Computed values

## MoN [No. 62], Hf atom occupying a Mo lattice site ($\mathrm{Hf_{Mo}}$)
RPBE on r2SCAN geometries results
remark: not checked against measurements; the perfect host can distort, which makes this less sure
defect formation energy of dissolved Hf, chemical potentials fixed by bulk Hf and bulk Mo: -1.88 eV

## TiSi$_2$ [No. 63], Ir atom occupying a Ti lattice site ($\mathrm{Ir_{Ti}}$), chemical potentials bounded by the elemental phases or spontaneous vacancy formation, competing compounds not considered
optB86b-vdW on r2SCAN geometries results
remark: not checked against measurements
solution energy of Ir under Ti-rich conditions, relative to bulk Ir: 2.41 eV
solution energy of Ir under Si-rich conditions, relative to bulk Ir: 0.71 eV

## an extra Sb atom in amorphous Ru50Ta50, relaxed from the largest voids, mean over sites
DFT (r2SCAN) results
remark: not checked against measurements; a learned potential made the glass
heat of solution relative to bulk Sb: 0.47 eV
saddle-point solution energy of the lowest-barrier hop vs. bulk Sb: 2.14 eV

## MoC [P-6m2], Ca on Mo's site
optB86b-vdW on r2SCAN geometries results
remark: not checked against measurements
defect formation energy of dissolved Ca, chemical potentials fixed by bulk Ca and bulk Mo: 4.94 eV

## amorphous GeSe2, one NH3 molecule, at one cell's lowest site, centred 2.62 Å from the nearest atom of the undisturbed glass, closest contact N to Ge 2.25 Å
rev-vdW-DF2 on r2SCAN+rVV10 geometries results
remark: not checked against measurements; a learned potential made the glass
solution energy E$_{sol}$ (gas-phase reference, negative = bound): -0.46 eV

## an extra Ni atom in amorphous TiO2, charge +3, Fermi level at mid-gap, mean over cells' lowest sites
DFT (r2SCAN) results
remark: not checked against measurements; a learned potential made the glass
heat of solution relative to bulk Ni: -0.99 eV
insertion energy relative to an isolated Ni atom: -5.58 eV

## Ta$_2$AlC [No. 194], Ni interstitial ($\mathrm{Ni_{i}}$)
RPBE on r2SCAN geometries results
remark: not checked against measurements
heat of solution of Ni from bulk nickel: 0.06 eV

## additional Sc atom in organosilicate glass (SiCOH) containing one CH3 group for every three Si, total charge +2, E$_F$ halfway between the band edges, sample mean over cells with the metal at each cell's lowest-energy site
DFT (r2SCAN) results
remark: not checked against measurements; the glass is a bond-switching model
heat of solution relative to bulk Sc: 0.73 eV
insertion energy relative to an isolated Sc atom: -3.28 eV